DFT results

r2SCAN on r2SCAN+rVV10 geometries predicts that a freestanding (-111)-oriented monoclinic HfO₂ (P21/c) thin film with a thickness of 6 cation layers (bare, doped with 1 Si for Hf per 44 Å² cell, dopants in the middle layers) (remark: not checked against measurements) has a solution energy (taking up α-cristobalite and giving off monoclinic HfO2) of 2.258 eV per Si and a magnitude of the change on doping in the vacuum-level step of 0.08 eV. HSE06 gives substitutional H in diamond cubic Si [Fd-3m] (remark: a charge may not be stable; this method missed its lab check) a transition level above valence band (-1/-2) of 1.10 eV and a transition level below conduction band (-1/-2) of 0.04 eV. r2SCAN + T-matrix and Boltzmann transport predicts that W substituting for Al in wurtzite AlN [P6₃mc] (isotropic average, defect density 1e20 cm-3, +1 charge state, 2 unpaired spins, electron-phonon scattering not included) (remark: this method missed its lab check on dopants that give free carriers; the defect's scattering is probably a little low; leaves out scattering by the defect's spin or reorientation) has a reduction of the lattice thermal conductivity at 300 K of 69 % and an added thermal resistivity at 300 K of 6.4 m K/kW. r2SCAN gives I trapped at a vacancy of Ti in TiN [Fm-3m] (I next to 6 N and 4 Ti) (remark: not checked against measurements; the small cell strains the interstitial, raising its energy) a binding energy of interstitial I to the vacancy (positive if they attract, without zero-point energy) of 4.80 eV and a binding energy of interstitial I to the vacancy (positive if they attract, with zero-point energy) of 4.81 eV. r2SCAN predicts that one H substituting for O in amorphous In-Ga-Zn oxide (In:Ga:Zn = 4:2:3) (q = +1, H–Ga = 1.56 Å, nearest O at 2.92 Å from H) (remark: a learned potential made the glass; this method's wavenumbers just missed their lab check) has a highest harmonic wavenumber of H of 1846 cm-1 and a Bader charge of H of -0.40 e. r2SCAN+rVV10 gives a (110) MgO/BeO superlattice in the rock-salt structure (3 and 1 cation planes in turn, stress-free, space group Pm, pseudocubic axes a ≤ b) (remark: this method missed its lab check) a soft-mode frequency along a of 438 cm-1, a soft-mode frequency along b of 438 cm-1, a soft-mode frequency along c of 310 cm-1, a soft-mode share of the ionic permittivity along a of 0.21, a soft-mode share of the ionic permittivity along b of 0.21 and a soft-mode share of the ionic permittivity along c of 0.13. HSE06 predicts that interstitial H in zinc-blende SiGe [F-43m] (an ordered alloy, charge 0, spin 1/2, about C3v symmetry, nucleus: Si with 4 Ge at 2.40 to 2.42 Å, 2.41 Å from the atom with the most spin, mean of 3 alike) (remark: this charge is never the stable one; probably depends on the cell's size; sensitive to the k-mesh; the isotropic part lacks core polarization) has a principal ²⁹Si hyperfine value (smallest in size) of 1.18 MHz, a principal ²⁹Si hyperfine value (middle in size) of 2.34 MHz and a principal ²⁹Si hyperfine value (largest in size) of -7.42 MHz. PBEsol on r2SCAN+rVV10 geometries predicts that rutile TiO₂ codoped with 1 B_Ti and 1 Ta_Ti per 8 f.u. (most stable of the configurations tested, unstressed P1 structure, axes as in ideal rutile with a ≤ b) (remark: not checked against measurements) has a mean Born effective charge of B along a of 3.24 e, a mean Born effective charge of B along b of 1.56 e, a mean Born effective charge of B along c of 3.82 e, a mean Born effective charge of O along a of -2.74 e, a mean Born effective charge of O along b of -2.78 e and a mean Born effective charge of O along c of -3.33 e. HSE06 predicts that a Si vacancy near the interface of HfO2/SiO2 on Si0.75Ge0.25(001) strained to Si (1.7 Å into the Si0.75Ge0.25 from interface 1, the upper (001) face of Si0.75Ge0.25 against SiO2, at a site bonded to 1 Ge + 3 Si) (remark: one site in one model; a metastable level; a nearby site is lower; a lower state of another sort isn't counted; includes a wider rearrangement of the stack; not converged with the cell's size; this method missed its lab check) has a transition level above valence band of Si0.75Ge0.25 (-1/-2) of 0.89 eV, a transition level below conduction band of Si0.75Ge0.25 (-1/-2) of 0.03 eV, a transition level above valence band of amorphous SiO2 (-1/-2) of 5.11 eV, a transition level below conduction band of amorphous SiO2 (-1/-2) of 2.36 eV, a transition level above valence band of amorphous HfO2 (-1/-2) of 4.35 eV and a transition level below conduction band of amorphous HfO2 (-1/-2) of 1.21 eV. B3LYP-D4/C-PCM gives the aqueous-phase water attack that breaks the Si-O bond of the Si oxynitride model cluster Si(NHSiH₃)(OSiH₃)(OH)-OSiH₃ (3 additional explicit water molecules, pure water, associative mechanism) (remark: this method missed its lab check) a Gibbs energy rise at 25 °C (between the two points that set ωB97M-V's barrier) of 89.0 kJ/mol. HISS gives an O vacancy in amorphous In-Ga oxide (In:Ga = 1:5) (180-atom sample no. 6, Fermi level at the conduction band minimum, against ½O2) (remark: a learned potential made the glass; not checked against measurements; corrected for the glass's own relaxation) a formation energy at the most stable site (charge +2) of 3.76 eV. r2SCAN gives Si substituting for Zn in wurtzite ZnO [P6₃mc] (trigonal C_3v center, charge q = +2) a mean distance from Si to 4 O neighbours (for the defect's Si) of 1.663 Å and a net spin moment of 0 μB. PBEsol on HSE06 geometries gives a native O interstitial in cubic Y₂O₃ [Ia-3] (charge -1, spin 1/2, about C1 symmetry, nucleus: Y with 7 O at 2.29 to 2.40 Å, 2.36 Å from the atom with the most spin) (remark: this charge is never the stable one) a net spin on the atom (in its Voronoi cell) of -0.003 electrons. transition-state theory on PBEsol with r2SCAN+rVV10's prefactor predicts that an isolated Ir adatom on Ag(111) (remark: the same calculation in r2SCAN+rVV10 missed its lab check on barriers; only a scale, as the barrier is under 3 kT) has a rate per path of hopping in the easiest direction (25 °C) of 1.1e+12 s⁻¹, a rate per path of hopping in the easiest direction (100 °C) of 1.2e+12 s⁻¹, a rate per path of hopping in the easiest direction (250 °C) of 1.3e+12 s⁻¹ and a rate per path of hopping in the easiest direction (400 °C) of 1.4e+12 s⁻¹. HSE06 on r2SCAN+rVV10 geometries predicts that CaTiO₃ perovskite with 1 Ca on Ti sites and 1 oxygen vacancy per 8 f.u. (stress-free, lowest-energy arrangement identified) (remark: not checked against measurements) has an energy relative to 0.875 perovskite CaTiO3 + 0.25 rock-salt CaO of 303.6 meV per formula unit. r2SCAN with HSE06 band edges predicts that interstitial C in ScAl7N8 [Cm] (an ordered alloy, in the growth that favours it most, with chemical potentials relative to the elements of 0 eV for C) (remark: a lower state may be missing; not checked against measurements) has a formation energy with Fermi level at valence band top (charge +2) of 0.37 eV, a formation energy with Fermi level at valence band top (charge +1) of 2.56 eV, a formation energy with Fermi level at valence band top (charge 0) of 5.34 eV, a formation energy with Fermi level at valence band top (charge -1) of 8.92 eV, a formation energy with Fermi level at valence band top (charge -2) of 13.07 eV and a formation energy with Fermi level at valence band top (charge -3) of 19.36 eV.